Calculated properties

As measured, BaY2O4 (orthorhombic, Pnma) has a Young's modulus of 108 GPa. We ran PBEsol on cubic barium yttrium oxide (space group Fd-3m, No. 227) and found that its hole effective mass (harmonic mean over directions) is 1.380 mₑ, its G_VRH is 34.02 GPa, its E_VRH is 92.73 GPa, its single-crystal elastic constant C11 is 139.9 GPa, its single-crystal elastic constant C12 is 99.09 GPa and its single-crystal elastic constant C44 is 47.88 GPa. We ran LDA on Bi6Se2S4Te3 (space group Cm) and found that its hole effective mass (harmonic mean over directions) is 1.043 mₑ.